Calculated properties

CaPd3O4 [Pm-3n, cubic] by r2SCAN meta-GGA => mass density 7.35 g/cm^3, ΔE vs. competing phases -103 meV per atom, E_coh per atom 4.56 eV/atom, Fermi-level density of states 0.13 per eV per atom
Gd3AlO6 [Cmc21, orthorhombic] by r2SCAN+rVV10 => mass density 7.31 g/cm^3, ΔE vs. competing phases 20 meV per atom, E_coh per atom 7.07 eV/atom
Co3InN [Pm-3m] by r2SCAN meta-GGA => mass density 9.10 g/cm^3, ΔE vs. competing phases 41 meV per atom, E_coh per atom 4.27 eV/atom, Fermi-level density of states 0.31 per eV per atom
Fe5Co6Si [Immm, orthorhombic] by r2SCAN meta-GGA => mass density 8.09 g/cm^3, ΔE vs. competing phases 13 meV per atom, E_coh per atom 4.97 eV/atom, Fermi-level density of states 0.29 per eV per atom
BiScSe [P4/nmm, tetragonal] by r2SCAN+rVV10 => mass density 7.31 g/cm^3, ΔE vs. competing phases 111 meV per atom, E_coh per atom 4.34 eV/atom, Fermi-level density of states 0.46 per eV per atom
orthorhombic Sr2Ge [Pnma] by r2SCAN meta-GGA => mass density 4.07 g/cm^3, ΔE vs. competing phases -59 meV per atom, E_coh per atom 3.14 eV/atom
Na2BaTa2O7 [I4/mmm, tetragonal] by r2SCAN meta-GGA => mass density 6.66 g/cm^3, ΔE vs. competing phases 27 meV per atom, E_coh per atom 6.27 eV/atom
AgCdGaTe3 [C2221] by r2SCAN meta-GGA => mass density 5.80 g/cm^3, ΔE vs. competing phases 8 meV per atom, E_coh per atom 2.67 eV/atom
Ba24CoSn7O40 [I-4, tetragonal] by r2SCAN meta-GGA => mass density 5.88 g/cm^3, ΔE vs. competing phases 82 meV per atom, E_coh per atom 5.17 eV/atom
chalcopyrite AgGaS2 by r2SCAN meta-GGA => mass density 4.66 g/cm^3, ΔE vs. competing phases -71 meV per atom, E_coh per atom 3.52 eV/atom; vs experimental value: density = 4.72 g/cm³ (chalcopyrite, X-ray)
MnAl7Ru8O32 [P-1, triclinic] by r2SCAN meta-GGA => mass density 5.52 g/cm^3, ΔE vs. competing phases 8 meV per atom, E_coh per atom 5.47 eV/atom
HfTaN [P4/nmm] by DFT (PBEsol) => mass density 14.93 g/cm^3, ΔE vs. competing phases 47 meV per atom, Fermi-level density of states 0.49 per eV per atom
MnBO3 [C2/c, monoclinic] by r2SCAN+U => mass density 4.13 g/cm^3, ΔE vs. competing phases -2 meV per atom
YRh2Ge2 [I4/mmm, tetragonal] by r2SCAN meta-GGA => mass density 8.40 g/cm^3, ΔE vs. competing phases -41 meV per atom, E_coh per atom 5.51 eV/atom, Fermi-level density of states 0.48 per eV per atom
Y5NiS4 [I4/m] by r2SCAN meta-GGA => mass density 4.88 g/cm^3, ΔE vs. competing phases 25 meV per atom, E_coh per atom 5.59 eV/atom, Fermi-level density of states 0.61 per eV per atom
In5SnSb3Te [C2221] by r2SCAN+rVV10 => mass density 5.60 g/cm^3, ΔE vs. competing phases 9 meV per atom, E_coh per atom 2.96 eV/atom
NaMgBi [P-62m] by r2SCAN+rVV10 => mass density 5.21 g/cm^3, E_coh per atom 2.28 eV/atom, Fermi-level density of states 0.043 per eV per atom
V6IrSi [F4132] by r2SCAN meta-GGA => mass density 8.34 g/cm^3, ΔE vs. competing phases 1 meV per atom, E_coh per atom 5.51 eV/atom, Fermi-level density of states 0.76 per eV per atom
Sc3GaN [Pm-3m] by DFT (PBEsol) => mass density 4.45 g/cm^3, ΔE vs. competing phases -99 meV per atom, Fermi-level density of states 0.42 per eV per atom
KMo3Te3 [P63/m, hexagonal] by r2SCAN meta-GGA => mass density 6.15 g/cm^3, ΔE vs. competing phases -68 meV per atom, E_coh per atom 4.10 eV/atom
LaPd4Sb2 [P42/mnm] by r2SCAN meta-GGA => mass density 9.59 g/cm^3, ΔE vs. competing phases 24 meV per atom, E_coh per atom 4.41 eV/atom, Fermi-level density of states 0.51 per eV per atom
AgMo6Se8 [R-3] by r2SCAN meta-GGA => mass density 6.93 g/cm^3, ΔE vs. competing phases 41 meV per atom, E_coh per atom 4.35 eV/atom, Fermi-level density of states 0.68 per eV per atom
CaHf3N4 [R-3m, rhombohedral] by r2SCAN meta-GGA => mass density 10.72 g/cm^3, ΔE vs. competing phases 12 meV per atom, E_coh per atom 6.90 eV/atom, Fermi-level density of states 0.19 per eV per atom
TcCo5Ga4 [P4/mmm, tetragonal] by r2SCAN meta-GGA => mass density 9.30 g/cm^3, ΔE vs. competing phases 50 meV per atom, E_coh per atom 4.24 eV/atom, Fermi-level density of states 0.38 per eV per atom